Compound; Symmetry; Case; Method; Result
orthorhombic Ta-Ir compound TaIr2; Cmmm; -; DFT (r2SCAN); bulk modulus K 324 GPa
monoclinic SbH; C2/m; -; r2SCAN+rVV10; "hole DOS effective mass 1.9 m_e; 300 K effective density of valence-band states NV 6.5e+19 cm^-3; ΔE(VB1–VB2) 0.00 eV"
K3Na3VI8; R-3m; -; r2SCAN+U+rVV10; "average Bader charge of K 0.82 e; average Bader charge of Na 0.87 e; average Bader charge of V 1.25 e; average Bader charge of I -0.79 e"
tetragonal V-Be compound VBe12; I4/mmm; -; DFT (r2SCAN); "mean V Bader volume 11.1 Å3; mean Be Bader volume 4.0 Å3"
tetragonal Ca2AgAl4Si3 (calcium silver aluminum silicide); P-4m2; -; DFT (r2SCAN); theoretical E_gap 0.00 eV
cubic CuAuSb (copper gold antimonide); F-43m; -; DFT (r2SCAN); "reflectance at 450 nm 75 %; reflectance at 550 nm 71 %; reflectance at 633 nm 56 %; reflectance at 650 nm 53 %"
monoclinic LiPa2PuS4 (lithium protactinium plutonium sulfide); P2/m; -; DFT (r2SCAN); "average Bader charge of Li 0.91 e; average Bader charge of Pa 1.70 e; average Bader charge of Pu 1.52 e; average Bader charge of S -1.46 e"
triclinic CuCdCl4·4H2O; P-1; -; r2SCAN+U+rVV10; theoretical smallest valence-to-conduction band separation at the same k-point 2.16 eV
tetragonal Ta-W-Zn compound Ta5W4Zn; P4/mmm; -; DFT (r2SCAN); "elastic tensor component C11 333 GPa; elastic tensor component C12 203 GPa; elastic tensor component C13 173 GPa; elastic tensor component C33 339 GPa; elastic tensor component C44 69.3 GPa; elastic tensor component C66 74.8 GPa"
monoclinic ordered Li2Ge0.5Si0.5O3; C2; -; r2SCAN with spin–orbit coupling; "valence-band spin splitting 0.00 meV; spin-orbit-induced spin splitting in the conduction band 0.00 meV"
monoclinic Ba11Cd6Sb12 (barium cadmium antimonide); C2/m; -; DFT (r2SCAN); r2SCAN gap without SOC 0.48 eV
monoclinic LaAlO3 (lanthanum aluminum oxide); C2/c; -; DFT (r2SCAN); "hole effective mass along [001] 1.9 m_e; effective hole mass mh along the reciprocal axis a* 4.0 m_e; hole effective mass along the b axis 14 m_e"
tetragonal Tl4PbSe3 (thallium lead selenide); P4/ncc; -; r2SCAN+rVV10; E_f -0.49 eV per atom
rhombohedral K4ScPu3O8 (potassium scandium plutonium oxide); R-3m; -; DFT (r2SCAN); "300 K effective density of valence-band states NV 6.7e+20 cm^-3; splitting between the top valence band and the next same-spin band 0.00 eV"
Li5Co3O8; C2/m; -; r2SCAN+U shifted to the HSE06 gap; "principal index of refraction at λ = 589 nm with vibration direction 37° from c 2.42; RI at 589 nm (along b) 2.75; refractive index at 589 nm in a direction 18° from the a axis 3.09"
orthorhombic Y-Au-In compound YAu4In; Cmmm; -; DFT (r2SCAN); "average Bader charge of Y 1.80 e; average Bader charge of Au -0.65 e; average Bader charge of In 0.79 e"
trigonal ordered Hg0.5Zn0.5CrO4; P-3m1; -; DFT (r2SCAN); CBM effective mass 4.00 m_e
EuZn2Sb2; P-3m1; 121Sb Mössbauer spectrum; r2SCAN+rVV10; "Sb Mössbauer isomer shift with respect to InSb 1.33 mm/s; Sb quadrupole coupling constant 2.75 mm/s; principal EFG component Vzz at the Sb site -6.27 ×10²¹ V/m²; quadrupole asymmetry parameter for antimony 0.00"
monoclinic Cs2CaCe2S6 (cesium calcium cerium sulfide); C2/m; -; r2SCAN+rVV10 shifted to the HSE06 gap; "refractive index at 589 nm normal to the ab plane 2.19; RI at 589 nm (along b) 2.49; n (E ∥ a, λ = 589 nm) 2.50"
monoclinic Cs3TlCe2Se6 (cesium thallium cerium selenide); C2/m; -; r2SCAN with spin–orbit coupling; "valence-band spin splitting 0.00 meV; valence-band spin-splitting coefficient α 0.00 eV Å; spin-orbit-induced spin splitting in the conduction band 0.00 meV; spin-splitting parameter α of the conduction band 0.00 eV Å"
Fe2RhSi; P4mm; -; DFT (r2SCAN); "color coordinate L* 78; a* coordinate in CIELAB color space 3; b* coordinate in CIELAB colour space 2; chroma C* 4"
monoclinic Na2SmAcTe4 (sodium samarium actinium telluride); P2/m; -; r2SCAN+rVV10; CBM effective mass 0.50 m_e
Cd3ZnTe4; I-42m; -; r2SCAN+rVV10; ΔE(VB1–VB2) 0.00 eV
monoclinic Zr-Zn compound Zr5Zn2; C2/c; -; DFT (r2SCAN); worst-axis ρ0λ 39.8 ×10⁻¹⁶ Ω m²